Simulation summary

r²SCAN on r²SCAN+rVV10 geometries predicts that a C atom (in C6H14NSi; bonded to 3 H and Si; one of 2 alike) of the adsorbed product of the step O-H* + SiMe3(NC4H8) → O-SiMe2(NC4H8)* + CH4 on OH-terminated α-cristobalite SiO₂(101) bearing 4.9 single Si–OH groups per square nanometer (adsorbed at an areal density of 0.61/nm²) (remark: the product may have lower forms) has a Bader effective charge of carbon in the ground state of -0.79 e, a final-state partial charge on C from Bader analysis, including the charge of the core hole of -1.42 e and a core-hole-induced increase in the adsorbate's Bader electron count (overestimates CT) of 0.08.